First-principles data

ωB97M-V/SMD//B3LYP-D4 with no outer waters gives [Ru(C10H12N2O8)(OH)]²⁻(aq) (octahedral, doublet, ligand bound by 2 amine N and 3 carboxyl O; ligand, in any protonation state: ethylenediaminetetraacetate) an intrinsic atomic orbital partial charge on ruthenium of 1.22 e, an intrinsic atomic orbital charge on the ethylenediaminetetraacetate ligand of -2.65 e, a hydroxide ligand IAO charge of -0.56 e, an IAO partial charge of the most positively charged hydrogen atom of 0.374 e and an atomic spin population of ruthenium of 0.88.
ωB97M-V/SMD//B3LYP-D4 with no outer waters predicts that [Ru(CH2N5)2(H2O)4](aq) (octahedral, singlet, ligand bound by 2 ring N; ligand, in any protonation state: 5-aminotetrazolate) has an intrinsic atomic orbital partial charge on ruthenium of 0.82 e, a mean intrinsic atomic orbital charge per 5-aminotetrazolate ligand of -0.66 e, an average IAO charge per water ligand of 0.13 e and an IAO partial charge of the most positively charged hydrogen atom of 0.432 e.